1. Rb-Pt compound Rb<sub>4</sub>Pt (space group Cmcm): r²SCAN+rVV10 bulk modulus 5 GPa
2. BiRhS (space group P213): r²SCAN+rVV10 bulk modulus 125 GPa
3. PtPo<sub>7</sub>O<sub>16</sub> (space group C2): GGA-PBEsol bulk modulus 108 GPa
4. Li<sub>3</sub>BO (space group R-3m): r²SCAN bulk modulus 44 GPa
5. AlS (space group Pnnm): r²SCAN bulk modulus 25 GPa
6. Ti-Nb-Bi compound TiNbBi<sub>2</sub> (space group P4mm): r²SCAN+D4 bulk modulus 46 GPa
7. Rb-Pd compound Rb<sub>4</sub>Pd (space group P-3m1): r²SCAN bulk modulus 5 GPa
8. Ti<sub>7</sub>N<sub>6</sub> (titanium nitride) (space group R-3): r²SCAN bulk modulus 255 GPa